First-principles data

GdAlO3 perovskite in Pnma, (112) surface, against: SiC | band alignment (HSE06, as a correction to r2SCAN) (remark: about 0.3 eV less on a face of like energy) | HSE06 valence band offset (hole barrier) from cubic SiC: 1.36 eV | minimum band offset relative to cubic SiC at the most stable surface (HSE06): 1.36 eV
BeSi4O9 in #5 | a search for surface states (r2SCAN) (remark: may differ on a face or cut of like energy) | computed extent of unoccupied surface states into the band gap: 1.52 eV | computed extension of filled surface states into the gap from the valence band edge: 1.04 eV | computed portion of the bandgap spanned by surface states: 2.56 eV
KW19N30 in #189 | DFT (r2SCAN) | magnetic moment per atom: 0.00 Bohr magnetons per atom
Zr2Ta2C3 in C2/m | DFT (r2SCAN) | atomic volume: 13.7 Å3/atom